Al-site Cl at the [1-10] symmetric tilt Σ3 (112) grain boundary in CsCl-type IrAl, energetically preferred site, 0.88 nm² of boundary area per solute atom
functional: DFT (r2SCAN)
shortest Cl-Al distance from the solute: 2.24 Å
shortest Cl-Ir distance from the solute: 2.45 Å
Bader charge of the Cl solute: -0.67 e
Voronoi volume of the Cl solute: 15.3 Å³